Simulation summary

r2SCAN+U fit to orders, Monte Carlo run on orthorhombic YMnFeO5 in Pbam, #55, transition: Curie finished: Curie temperature by the fit to orders = 122 K
r2SCAN+U fit to orders, Monte Carlo run on cubic SrCu3Mn4O12 in Im-3, #204, transition: Curie finished: Curie temperature by the fit to orders = 160 K